First-principles data

Q: What does BEEF-vdW on rev-vdW-DF2 geometries give for an ordered monolayer of the thiol C11H24OS (R-SH → RS* + H*, R = 11-hydroxyundecyl, H* on a surface anion) on clean alpha-Al2O3 (0001) (2.56 × 10¹⁴ molecules/cm², 1 per cell) (remark: this kind of calculation missed its lab check; such changes were mostly too negative)?
A: The surface-dipole contribution to the work function change on coating (vacuum-level step, no band bending) is 0.55 eV.

Q: What does optB88-vdW on rev-vdW-DF2 geometries give for an ordered monolayer of the thiol C2H6S (R-SH → RS* + ½ H2, R = ethyl) on bare Cu(100) (5.26 molecules per nm², 2 per cell) (remark: this kind of calculation missed its lab check; without the metal adatoms that real thiolates bind; such changes were mostly too negative; noisy by about 0.05 eV)?
A: The WF shift vs. uncoated substrate is -1.87 eV.

Task: estimate the r2SCAN+rVV10 on rev-vdW-DF2 geometries result for an ordered monolayer of the phosphonic acid C12H11O3P (R-PO(OH)2 → RPO3H* + ½ H2, R = biphenyl-4-yl) on bare W(110) (3.54 molecules per nm², 1 per cell) (remark: this kind of calculation missed its lab check; such changes were mostly too negative).
Answer: WF shift vs. uncoated substrate -2.34 eV

Task: estimate the r2SCAN+rVV10 on rev-vdW-DF2 geometries result for an ordered monolayer of the alkyne C20H38 (R-C≡CH → RCC* + ½ H2, R = octadecyl) on pristine Mo(110) (3.58 × 10¹⁴ molecules/cm², 1 per cell) (remark: this kind of calculation missed its lab check; such changes were mostly too negative).
Answer: WF shift vs. uncoated substrate -0.92 eV